Computed values

Q: What does DFT-PBE give for rock-salt LaAs in Fm-3m?
A: The B_0 is 64 GPa.
In the lab, LaAs (Fm-3m) shows a bulk modulus of 92 GPa.

Q: What does DFT (LDA) give for TiMo2Si6 in C222?
A: The ΔH_f is -0.6 eV per atom.